## rhombohedral BaLaIr in R-3m, no. 166
r2SCAN+rVV10 results
principal EFG component Vzz at the Ir site: -4.88 ×10²¹ V/m²
ηQ(Ir): 0.00
Ir NQCC (absolute value): 96.3 MHz
Ir NQR frequency ν_NQR (highest line): 48.1 MHz

## half-Heusler TaFeSb, p-type transport
HSE06 + spin-orbit coupling results
thermoelectric power at 900 K and a carrier density of 1e+18 cm⁻³: 808 μV K⁻¹
thermoelectric power at 900 K and a carrier density of 1e+19 cm⁻³: 611 μV K⁻¹
thermoelectric power at 900 K and a carrier density of 1e+20 cm⁻³: 413 μV K⁻¹
thermoelectric power at 900 K and a carrier density of 1e+21 cm⁻³: 223 μV K⁻¹